Calculated properties

Task: estimate the HLE16 result for cristobalite-type boron arsenate (I-4, No. 82) (-1.2% biaxial strain in the (110) plane).
Answer: calculated min. direct gap 5.535 eV

Q: What does DFT (LDA) give for Pb3 S2 Se1 (P-3m1, No. 164)?
A: The bulk elastic modulus is 62 GPa.